amorphous InGaZnO4 of low density (5.24 g/cm³), O atom (bonded to 2 In and 2 Zn at 1.99 to 2.63 Å), defect-free, quenched sample 7 | HSE06 on r²SCAN geometries (remark: such values missed their lab check; a learned potential made the glass) | electric quadrupole coupling constant C_Q of the O-17 nucleus: 2.19 MHz